Ba2NiSn6 (P-3m1) by r²SCAN => D$_{calc}$ 6.60 g/cm3, energy above the convex hull of competing phases 40 meV atom⁻¹, cohesive energy 3.61 eV per atom, total DOS at the Fermi energy 0.38 per eV per atom
AgCuCdSiTe4 (I-4) by r²SCAN => D$_{calc}$ 5.76 g/cm3, energy above the convex hull of competing phases 10 meV atom⁻¹, cohesive energy 2.92 eV per atom
AlAs$_3$Ca$_3$ (Pnma) by r²SCAN => D$_{calc}$ 3.60 g/cm3, energy above the convex hull of competing phases -32 meV atom⁻¹, cohesive energy 3.91 eV per atom
Cu$_{72}$PbSi$_{23}$ (P-6m2) by r²SCAN => D$_{calc}$ 7.97 g/cm3, energy above the convex hull of competing phases 42 meV atom⁻¹, cohesive energy 4.10 eV per atom, total DOS at the Fermi energy 0.26 per eV per atom